{"compound": "Zn3SeTe2", "space_group": "P3m1", "method": "Stillinger-Weber (force field)", "compression modulus [GPa]": 69}
{"compound": "Si7Ge", "space_group": "P-43m", "method": "r²SCAN", "compression modulus [GPa]": 94}